Simulation summary

| Compound | Space group | Case | Method | Remark | Result |
|---|---|---|---|---|---|
| Ca2SnS4 | Ama2, orthorhombic | neutral Vac_{S} defect (site 3 of 3), pure-element reservoirs, 28-atom supercell | PET-MAD-S 1.6+D3(BJ) (machine-learned potential) | - | energy of formation 1.7 eV |
| HfNi2Si2 | I4/mmm, tetragonal | Ca_{Hf} defect, 1-in-5 replacement | OFR2 | doubtful: it includes the strain energy of another functional's geometry | substitution energy 0.8 eV |
| ecandrewsite (ZnTiO3) | - | Ge_{Ti} defect, 1-in-8 replacement | DFT-PBEsol | - | substitution energy 4.4 eV |
| AmCl3 | P63/m, hexagonal | - | TASK | doubtful | DOS within ~0.2 eV of EF 1.419 states/eV per atom; spin polarization ratio near the Fermi energy 100 % |
| Ba2AlSnAs | P21/m, monoclinic | - | vdW-DF | - | computed E_gap 0.2 eV |
| NaFeO6I | P312, trigonal | - | DFT-PBEsol | - | Hill shear modulus 31.43 GPa; modulus of elasticity (Hill average) 80.53 GPa; elastic stiffness c11 206.6 GPa; elastic stiffness c12 95.90 GPa; elastic stiffness c13 17.95 GPa; elastic stiffness c33 47.59 GPa |
| Pt4Pd5Zn4(110) surface | I4/m, tetragonal | slab thickness = 20.5 Å | DFT-HSE06 | doubtful: it includes the strain energy of another functional's geometry | γ_surf 1.8 J m⁻² |
| TaV2Ni6Zn3 | Cmmm | - | AM05 | doubtful: it includes the strain energy of another functional's geometry | mixing enthalpy with respect to P4/mmm VNi2Zn and P4/mmm TaNi2Zn -7.870 meV per atom |